Simulation summary

With a mean-field microkinetic model on rev-vdW-DF2 (worse than guessing on published processes), we obtain for thermal ALD of Mo on Mo(110) from MoF6, then HCOOH (doses: 10 Pa for 2 s then 100 Pa for 10 s, with 5 s purges) (remark: this model missed its lab check; saturation is unsure, as dense layers rebuild the surface; no growth of Mo, with solid MoO2 favoured; that may be false, as this functional puts deposition too far uphill) a net Mo growth per cycle at 100 °C of 0.00 atoms/nm², a net Mo growth per cycle at 200 °C of 0.00 atoms/nm², a net Mo growth per cycle at 300 °C of 0.00 atoms/nm² and a net Mo growth per cycle at 400 °C of 0.00 atoms/nm².